{"formula": "Cu4MnSe4", "sg": "I-42m", "case": "at 8 GPa", "xc": "r2SCAN meta-GGA", "lattice parameter along the a axis [Å]": 5.377, "c-axis lattice parameter [Å]": 10.99, "calculated density [g/cm³]": 6.532, "average nearest-neighbor distance [Å]": 2.352, "smallest first-neighbour distance of manganese [Å]": 2.433, "maximum first-shell Mn–neighbour separation r_max [Å]": 2.689}
{"formula": "Ir2NbTiY", "sg": "I-4m2", "xc": "r2SCAN meta-GGA", "lattice parameter along the a axis [Å]": 4.349, "c-axis lattice parameter [Å]": 10.48, "calculated density [g/cm³]": 10.28, "average nearest-neighbor distance [Å]": 2.710}
{"formula": "IrPt2Al2", "sg": "P-3m1", "case": "at 20 GPa", "xc": "r2SCAN meta-GGA", "lattice parameter along the a axis [Å]": 4.001, "c-axis lattice parameter [Å]": 5.025, "calculated density [g/cm³]": 15.17, "average nearest-neighbor distance [Å]": 2.447, "smallest first-neighbour distance of aluminum [Å]": 2.441, "maximum first-shell Al–neighbour separation r_max [Å]": 2.904}
{"formula": "AsRuV", "sg": "F-43m", "xc": "r2SCAN meta-GGA", "lattice parameter along the a axis [Å]": 5.750, "calculated density [g/cm³]": 7.930, "average nearest-neighbor distance [Å]": 2.490}
{"formula": "Hf3S3Se2Te", "sg": "P3m1", "case": "under biaxial strain of +1.5% in the (0001) plane", "xc": "r²SCAN+D3(BJ)", "lattice parameter along the a axis [Å]": 3.776, "c-axis lattice parameter [Å]": 18.35, "calculated density [g/cm³]": 6.722, "average nearest-neighbor distance [Å]": 2.632, "smallest first-neighbour distance of selenium [Å]": 2.672, "maximum first-shell Se–neighbour separation r_max [Å]": 2.675}
{"formula": "AuCoCu", "sg": "P3m1", "case": "under biaxial strain of +2% in the (11-20) plane", "xc": "r2SCAN meta-GGA", "lattice parameter along the a axis [Å]": 2.741, "c-axis lattice parameter [Å]": 6.625, "calculated density [g/cm³]": 12.54, "average nearest-neighbor distance [Å]": 2.581, "smallest first-neighbour distance of copper [Å]": 2.538, "maximum first-shell Cu–neighbour separation r_max [Å]": 2.827}
{"formula": "Ge5Si", "sg": "P-3m1", "xc": "r2SCAN meta-GGA", "lattice parameter along the a axis [Å]": 3.964, "c-axis lattice parameter [Å]": 19.65, "calculated density [g/cm³]": 4.858, "average nearest-neighbor distance [Å]": 2.428}
{"formula": "S5Se3Sn3Ta", "sg": "Pm", "xc": "r²SCAN+rVV10", "lattice parameter along the a axis [Å]": 6.038, "unit-cell parameter b [Å]": 3.647, "c-axis lattice parameter [Å]": 13.07, "calculated density [g/cm³]": 5.391, "average nearest-neighbor distance [Å]": 2.549, "lattice angle β of the conventional cell [°]": 90.67}
{"formula": "Cu5Ga", "sg": "Cmmm", "case": "under biaxial strain of +1% in the (001) plane", "xc": "r2SCAN meta-GGA", "lattice parameter along the a axis [Å]": 3.695, "unit-cell parameter b [Å]": 10.79, "c-axis lattice parameter [Å]": 3.614, "calculated density [g/cm³]": 8.931, "average nearest-neighbor distance [Å]": 2.538, "smallest first-neighbour distance of copper [Å]": 2.527}
{"formula": "Cu2SnS2Se", "sg": "Cmc21", "xc": "r2SCAN meta-GGA", "lattice parameter along the a axis [Å]": 11.63, "unit-cell parameter b [Å]": 6.729, "c-axis lattice parameter [Å]": 6.450, "calculated density [g/cm³]": 5.116, "average nearest-neighbor distance [Å]": 2.341}
{"formula": "MgCd3S3Se", "sg": "P3m1", "case": "+1.2% biaxial strain in the (0001) plane", "xc": "r2SCAN meta-GGA", "lattice parameter along the a axis [Å]": 4.221, "c-axis lattice parameter [Å]": 13.43, "calculated density [g/cm³]": 4.302, "average nearest-neighbor distance [Å]": 2.551, "smallest first-neighbour distance of sulfur [Å]": 2.518, "maximum first-shell S–neighbour separation r_max [Å]": 2.561}
{"formula": "Ti6Sn2O", "sg": "Fm-3m", "xc": "r2SCAN meta-GGA", "lattice parameter along the a axis [Å]": 8.324, "calculated density [g/cm³]": 6.226, "average nearest-neighbor distance [Å]": 2.317}
{"formula": "OsO4", "sg": "I-42m", "case": "at 4 GPa", "xc": "HSE06+D3", "lattice parameter along the a axis [Å]": 4.228, "c-axis lattice parameter [Å]": 7.819, "calculated density [g/cm³]": 6.041, "average nearest-neighbor distance [Å]": 1.698, "smallest first-neighbour distance of oxygen [Å]": 1.698, "maximum first-shell O–neighbour separation r_max [Å]": 1.698, "experimental value": "OsO4 (monoclinic, C2/c) at ambient pressure: density 5.1 g/cm³ (298 K)"}
{"formula": "C5MoW4", "sg": "Amm2", "xc": "r2SCAN meta-GGA", "lattice parameter along the a axis [Å]": 2.833, "unit-cell parameter b [Å]": 14.56, "c-axis lattice parameter [Å]": 5.043, "calculated density [g/cm³]": 14.23, "average nearest-neighbor distance [Å]": 2.196}
{"formula": "tantalum tetrafluoride", "sg": "I4/mmm", "xc": "r²SCAN+D3(BJ)", "lattice parameter along the a axis [Å]": 4.065, "calculated density [g/cm³]": 6.551, "average nearest-neighbor distance [Å]": 1.942, "mean nearest-neighbour (NN) distance of tantalum for a coordination number of 6 [Å]": 1.982}
{"formula": "W2Se3Te", "sg": "P3m1", "xc": "r²SCAN+rVV10", "lattice parameter along the a axis [Å]": 3.356, "c-axis lattice parameter [Å]": 13.42, "calculated density [g/cm³]": 9.289, "average nearest-neighbor distance [Å]": 2.566, "smallest first-neighbour distance of tellurium [Å]": 2.703, "maximum first-shell Te–neighbour separation r_max [Å]": 2.703}